First-principles data

gaseous ZnCpMe⁻, doublet, rearranged, anion of: (cyclopentadienyl)(methyl)zinc by ωB97X-D3(BJ) (remark: the ion is at best metastable) → d_min(Zn–C) 2.017 angstrom